Simulation summary

Within optB88-vdW//rev-vdW-DF2, the reaction Zn(Me-amd)(C2H5)* → Zn(Me-amd)* + C2H5* on Ni(111) (Me-amd: N,N'-dimethylacetamidinate) (remark: this method puts whole depositions too far uphill) is found to have a reaction energy for separately adsorbed reactants and products of 0.16 eV.
An O atom (bonded to 2 In and 2 Ga; 2.31 Å from the defect) at interstitial H (charge +1; as a hydroxyl; nearest metals In at 2.5 Å, In at 2.5 Å, Ga at 2.5 Å, Ga at 2.5 Å and In at 2.9 Å) in non-crystalline In–Ga–Zn oxide with [In]:[Ga]:[Zn] = 2:1:1 was studied in LAK on r2SCAN geometries (remark: such values missed their lab check; a learned potential made the glass), where its oxygen-17 quadrupolar coupling C_Q equals -3.02 MHz.
Within RPBE//rev-vdW-DF2, SiF3 adsorbed on Si-terminated PtSi(011) (axes b < a < c) precovered with 10.1 Si per nm² (1.58 nm² cell) (remark: the same calculation in rev-vdW-DF2 missed its lab check on clean surfaces) is found to have an E_f [HF(g)/SiH₄(g)/H₂(g) reference] of -3.68 eV and a change in adsorption energy relative to the clean surface (positive = weaker binding) of 0.28 eV.
Within r²SCAN, one nitrogen atom introduced into the amorphous W₂C structure (in one cell, at the highest saddle of the easiest endless path, with nearby atoms W 1.88, W 1.96, W 2.15, W 2.16 Å away) (remark: a learned potential made the glass) is found to have a partial charge on nitrogen from Bader analysis of -1.43 e, an approximate partial molar volume of nitrogen (per atom) of 8.3 Å3 and a largest displacement of any host atom (here W) of 0.32 Å.
Within r²SCAN, Li segregated to the coincidence interface between Cu(111) and Ru(0001) (substitution at the most open Cu site, coverage one solute per 0.72 nm², 13:12 surface-cell coincidence, twist 16.1°, Ru strained -2.7%/-2.7%) (remark: not checked against measurements; an idealized interface, with no sites tried inside the Ru) is found to have an energy change on moving the solute from a substitutional site in bulk Cu to the segregation site of -0.15 eV.
Within r²SCAN, an In atom (bonded to 6 O; 3.80 Å from the defect) (the lower in shift of 2 such) at an O vacancy holding one H (charge +1; as H on metal; the missing O was bonded to 3 In; nearest metals In at 2.0 Å, In at 2.3 Å, In at 3.4 Å, In at 3.6 Å and In at 3.8 Å) in amorphous InZnO_x (In/Zn = 2/1) (remark: not checked against measurements; a learned potential made the glass; without the cell's charged background, about 0.2 eV higher per unit of positive charge; with the core hole its sign may differ) is found to have an In 1s XPS binding energy shift (initial-state approximation) referenced to the mean of all In sites in the defect-free film of -0.42 eV and an initial-state In 1s core-level binding energy shift relative to the same atom in the defect-free structure of 0.03 eV.
An O atom (bonded to 1 In and 2 Ga; 2.83 Å from the defect) at interstitial H (charge -1; as a hydroxyl; nearest metals Ga at 2.4 Å, Ga at 2.5 Å, In at 2.6 Å, Ga at 2.8 Å and In at 3.2 Å) in non-crystalline In–Ga–Zn oxide with [In]:[Ga]:[Zn] = 2:3:1 was studied in HSE06 on r2SCAN geometries (remark: such values missed their lab check; a learned potential made the glass; the structure isn't a minimum in HSE06; metals trap two of the electrons, and in HSE06 such forms are almost never as stable as charge +1), where its oxygen-17 quadrupolar coupling C_Q equals 5.25 MHz.
oxygen-vacancy–hydrogen complex near the interface of an amorphous La₂O₃ film on amorphous SiO₂ (at a depth of 1.6 Å in amorphous SiO₂ from interface 1) was studied in r²SCAN (remark: one site in one model; the defect moves or rebonds away from this site; the passivant doesn't stay bonded at the defect; binding against interstitial H probably comes from the glass's unlike sites, not an attraction; an unsure charge correction; its depth differs with its charge; not checked against measurements), where its binding energy (positive if bound) relative to interstitial H 3.5 Å into the amorphous SiO₂, Fermi level at mid-gap of amorphous La₂O₃ equals 1.07 eV.
One Kr atom in amorphous InGaZnO₄ network (most stable site in a single supercell, center 2.27 Å from the nearest unperturbed host atom, shortest guest–host distance d(Kr–Zn) = 2.65 Å) was studied in r2SCAN on r2SCAN+rVV10 geometries (remark: not checked against measurements; a learned potential made the glass; bonds of the glass change), where its energy of solution from the gas phase (negative if energetically favourable) equals 2.10 eV.
Within RPBE//rev-vdW-DF2, CHCC* on Al/Ru-terminated RuAl(110) (remark: the same calculation in rev-vdW-DF2 missed its lab check) is found to have a ΔE_form (ref. CH₄(g) and H₂(g)) of 4.90 eV.
Within PBEsol, Ru₃₆Ta₂₄C₄₀ with an amorphous structure (rapidly cooled from the liquid state) (remark: some light atoms bonded to each other; a learned potential made the glass) is found to have a density of states at the Fermi energy N(E_F) of 0.48 states/(eV atom).
Within HSE06 ΔSCF on r2SCAN+rVV10 geometries, a Zn atom (in C2H5OZn; bonded to O, and to 2 O of the surface) of the adsorbed product of the step O-ZnEt* + H2O2 → O-Zn(OEt)* + H2O (earlier: ZnEt2 binds at O-H and loses Et as C2H6) on hydroxylated wurtzite ZnO(0001), with 5.6 bridging OH per nm² (coverage 0.92 per nm²) (remark: its lab check passed, but had no case like this; the slab has an unscreened polarization field; the slab's own field lowers the top's lines by roughly 0.2 eV against the substrate's; its calibration, in a metal, may not carry over; the product may have lower forms) is found to have a Zn 2p3/2 BE (vs. E_vac of the adsorbate-free surface, one-point calibration to experiment) of 1024.54 eV.